{"formula": "Pt-Ni-Au compound Pt₄NiAu", "sg": "No. 123", "case": "(101) face, film 10.7 angstroms in thickness", "xc": "PET-OMat-S (machine-learned potential)", "surface energy per unit area [J m-2]": 1.73}
{"formula": "BaPdZnAl", "sg": "R3m", "case": "neutral Pd-on-Zn antisite, 32-atom cell, from the pure elements", "xc": "PBEsol", "formation energy E_f [eV]": -0.47}
{"formula": "Ti-Fe-Co-Ir compound Ti₆Fe₂CoIr₃", "sg": "No. 107", "xc": "r2SCAN+rVV10", "remark": "doubtful: it includes the strain energy of another functional's geometry", "energy of mixing ΔE_mix (reference states: Ti₃FeIr₂ and Ti₃FeCo₂, both in space group P4/mmm) [meV/atom]": -49.60}
{"formula": "Zr₈C₃N₂(110) surface", "sg": "No. 12", "case": "film 11.1 angstroms in thickness", "xc": "LDA", "calculated bandgap [eV]": 0.00}